First-principles data

[B2GP-PLYP-D3(BJ)//ωB97X-D3(BJ)] the gas-phase dissociative electron attachment e⁻ + SbCl2(NEtMe) → SbCl(NEtMe) + Cl⁻ (remark: not checked against measurements): thermochemical threshold energy at 0 K = -0.04 eV
[CCSD(T)//ωB97X-D3(BJ)] gas-phase dissociative electron attachment e⁻ + InMe2Ph → InMe2⁻ + Ph (remark: not checked against measurements): thermochemical threshold energy at 0 K = 1.95 eV
[ωB97M-V//ωB97X-D3(BJ)] the gas-phase dissociative ionization e⁻ + SnMe3(NiPr2) → SnMe2(NiPr2)⁺ + CH3 + 2 e⁻ (remark: not checked against measurements): thermochemical threshold energy at 0 K = 8.67 eV
[PBE0-D3(BJ)//ωB97X-D3(BJ)] gas-phase ion-pair formation e⁻ + PtMe3(NH2) → PtMe2(NH2)⁺ + CH3⁻ + e⁻ (remark: not checked against measurements): thermochemical threshold energy at 0 K = 9.28 eV
[PBE0-D3(BJ)//ωB97X-D3(BJ)] gas-phase dissociative ionization e⁻ + ScCp2H → ScCpH + Cp⁺ + 2 e⁻ (remark: not checked against measurements): thermochemical threshold energy at 0 K = 12.58 eV
[B2GP-PLYP-D3(BJ)//ωB97X-D3(BJ)] gas-phase dissociative electron attachment e⁻ + WO2(NEt2)2 → WO2(NEt2) + NEt2⁻ (remark: not checked against measurements): thermochemical threshold energy at 0 K = 3.41 eV
[ωB97M-V//ωB97X-D3(BJ)] gas-phase dissociative electron attachment e⁻ + SeMe(OSiMe3) → SeMe⁻ + OSiMe3 (remark: not checked against measurements): thermochemical threshold energy at 0 K = 1.10 eV
[r2SCAN-D4//ωB97X-D3(BJ)] gas-phase dissociative electron attachment e⁻ + WOCl4(NCMe) → WCl4(NCMe)⁻ (rearranged) + O, NCMe: acetonitrile (remark: not checked against measurements): thermochemical threshold energy at 0 K = 3.82 eV
[PBE0-D3(BJ)//ωB97X-D3(BJ)] gas-phase dissociative electron attachment e⁻ + RhCp(vtms)(CO) → RhCp(CO)⁻ + SiMe3(vinyl), vtms: vinyltrimethylsilane (remark: not checked against measurements): thermochemical threshold energy at 0 K = 0.62 eV
[r2SCAN-D4//ωB97X-D3(BJ)] gas-phase dissociative electron attachment e⁻ + CoCp(CO)(thf) → CoCp(CO)⁻ + THF, thf: tetrahydrofuran (remark: not checked against measurements; a ground state's spin is unsure): thermochemical threshold energy at 0 K = -0.59 eV
[PBE0-D3(BJ)//ωB97X-D3(BJ)] the gas-phase ion-pair formation e⁻ + Co(vtms)(CO)2(NO) → Co(vtms)(CO)(NO)⁻ + CO⁺ + e⁻, vtms: vinyltrimethylsilane (remark: not checked against measurements; the double hybrid and the other functionals disagree): thermochemical threshold energy at 0 K = 13.90 eV
[B2GP-PLYP-D3(BJ)//ωB97X-D3(BJ)] gas-phase dissociative electron attachment e⁻ + NbF5(PMe3) → NbF4(PMe3)⁻ + F (remark: not checked against measurements): thermochemical threshold energy at 0 K = 4.56 eV
[ωB97M-V//ωB97X-D3(BJ)] gas-phase ion-pair formation e⁻ + Co(iPr-amd)2 → Co(iPr-amd)⁺ + iPr-amd⁻ + e⁻, iPr-amd: N,N'-diisopropylacetamidinato (remark: not checked against measurements): thermochemical threshold energy at 0 K = 8.21 eV
[PBE0-D3(BJ)//ωB97X-D3(BJ)] SnH₃(N(SiMe3)2) + e⁻ → SnH₃ + [N(SiMe3)2]⁺ (rearranged) + 2 e⁻, gas phase, hmds: bis(trimethylsilyl)amido (remark: not checked against measurements): thermochemical threshold energy at 0 K = 8.90 eV
[ωB97M-V//ωB97X-D3(BJ)] gas-phase dissociative ionization e⁻ + SeMe(OtBu) → Se(OtBu)⁺ + CH3 + 2 e⁻ (remark: not checked against measurements): thermochemical threshold energy at 0 K = 10.71 eV
[B2GP-PLYP-D3(BJ)//ωB97X-D3(BJ)] the gas-phase dissociative ionization e⁻ + CrO2(OEt)2 → CrO2(OEt) + OEt⁺ (rearranged) + 2 e⁻ (remark: not checked against measurements; the double hybrid and the other functionals disagree; spin-contaminated): thermochemical threshold energy at 0 K = 12.11 eV